DFT results

formula, space group, case, theory, shortest Ti–Ti distance [Å], shortest Ti–Si distance [Å], shortest Si–Si distance [Å]
TiSi2, Cmcm, "randomly placed Ti atoms on Si sites, 6.1 per 100 lattice sites, or 9% of the Si sites", PBEsol, 2.46, 2.46, 2.34